{"compound": "Cu(111) (clean surface)", "system": "reaction C4H11O3Si* + H2 → Si(nBu)(OH)3 + H* at a full inhibitor layer of butyltrihydroxysilane (bound by Si(nBu)(OH)3 → SiC4H11O3* + ½ H2; 5.4 per nm²), 1.48 nm² cell", "method": "optB88-vdW//r²SCAN+rVV10", "remark": "r2SCAN+rVV10 missed its lab check on layers' densities and losses; the reference surface relaxed to a lower form", "reaction energy before product desorption, relative to the separated reactants [eV]": 0.51, "energy of the separated products relative to the separated reactants, with surface annealing [eV]": 1.57}
{"compound": "Mo(110) (clean surface)", "system": "reaction MoO2Br2 → MoO2Br* + Br* at a full inhibitor layer of butanethiol (bound by BuSH → C4H9S* + ½ H2; 5.9 per nm²), 1.54 nm² cell", "method": "optB88-vdW//r²SCAN+rVV10", "remark": "not checked against measurements; other bonds change too; the inhibitors move aside, over an unknown barrier", "reaction energy before product desorption, relative to the separated reactants [eV]": -1.99}